[HSE06-D3(BJ)//r2SCAN+rVV10] SiO₂(101) (α-cristobalite, 4.9 Si-H/nm²), reaction Si-H* + Ru(PhEt)(Et-chd) → Si-Ru(Et-chd)(PhEt·H)* (Ru(PhEt)(Et-chd) = (1-ethyl-1,4-cyclohexadiene)(ethylbenzene)ruthenium), 1.63 nm² cell (remark: r2SCAN+rVV10 missed its lab check on barriers; a lower path may exist): transition-state energy relative to the adsorbed state = 1.53 eV, transition-state energy relative to the separated reactants = 0.70 eV, largest barrier from a minimum on the path itself = 1.69 eV
[HSE06-D3(BJ)//r2SCAN+rVV10] β-Si3N4(0001) with 6.0 OH and 6.0 NH per nm², reaction N-H* + Ru(C6H6)(chd) → N-Ru(C6H6)(chd·H)* (Ru(C6H6)(chd) = (benzene)(1,3-cyclohexadiene)ruthenium), 1.50 nm² cell (remark: r2SCAN+rVV10 missed its lab check on barriers; a higher saddle may lie on the way; a lower path may exist; a spin crossing wasn't calculated; other bonds change too; the saddle may be that of another motion; the slab has a lower form): transition-state energy relative to the adsorbed state = 2.78 eV, transition-state energy relative to the separated reactants = 1.99 eV
[optB88-vdW//r2SCAN+rVV10] F-terminated amorphous Al₂O₃ (7.2 F nm⁻²), reaction Hf(OtBu)4 → Hf(OtBu)3* + OtBu* (Hf(OtBu)4 = tetrakis(tert-butoxo)hafnium), 2.22 nm² cell (remark: r2SCAN+rVV10 missed its lab check on barriers; a higher saddle may lie on the way; an unconfirmed saddle; includes a rearrangement of the surface; one patch of a glass that a learned potential made; the slab has a lower form): transition-state energy relative to the adsorbed state = 0.22 eV
[rev-vdW-DF2//r2SCAN+rVV10] bare copper(111), reaction MoO2(acac)2 → C10H13MoO6* + H* (by C-H scission; MoO2(acac)2 = bis(acetylacetonato)dioxomolybdenum), 1.48 nm² cell (remark: r2SCAN+rVV10 missed its lab check on barriers; from a constrained structure, not a true saddle): transition-state energy relative to the adsorbed state = 0.93 eV, transition-state energy relative to the separated reactants = -0.44 eV
[HSE06-D3(BJ)//r2SCAN+rVV10] bare amorphous HfO2, reaction Ru(tmm)(CO)3 → Ru(tmm)(CO)2* + CO (Ru(tmm)(CO)3 = tricarbonyl(trimethylenemethane)ruthenium), 1.19 nm² cell (remark: r2SCAN+rVV10 missed its lab check on barriers; one patch of a glass that a learned potential made; the adsorbed molecule has a nearly broken bond): transition-state energy relative to the adsorbed state = 1.45 eV
[optB88-vdW//r2SCAN+rVV10] TiN(100) (clean surface), reaction Co(iPr-amd)2 → C16H33CoN4* + H* (by C-H scission, with the H going to the surface's N; Co(iPr-amd)2 = bis(N,N'-diisopropylacetamidinato)cobalt), 1.78 nm² cell (remark: r2SCAN+rVV10 missed its lab check on barriers; the adsorbed molecule has a nearly broken bond): transition-state energy relative to the adsorbed state = 1.21 eV
[optB88-vdW//r2SCAN+rVV10] bare tungsten(110), reaction [C2H3O2]* + WF6 → F* + [C2H3O2]WF5* at a full inhibitor layer of acetic acid (bound by AcOH → C2H3O2* + ½ H2; 7.4 per nm²), less one molecule per cell,, 1.48 nm² cell (remark: not checked against measurements; a higher saddle may lie on the way; an unconfirmed saddle; the adsorbed precursor is ionized, so this holds only at about one per cell): transition-state energy relative to the adsorbed state = 2.91 eV
[optB88-vdW//r2SCAN+rVV10] amorphous MoO3 with 4.1 OH per nm² (a model of molybdenum's native oxide), carrying the product of Mo(cht)(CO)3 → Mo(cht)(CO)2* + CO, reaction Mo(cht)(CO)2* + H2 → MoH(cht)(CO)2* + H* (with that H on an atom that held the fragment), 1.46 nm² cell (remark: not checked against measurements; a higher saddle may lie on the way; a lower path may exist; a spin crossing wasn't calculated; one patch of a glass that a learned potential made; the adsorbed and transition states count from slightly different forms of the surface; the precursor's own reaction is doubtful; the reference surface relaxed to a lower form; the surface rearranged as it relaxed): transition-state energy relative to the adsorbed state = 2.04 eV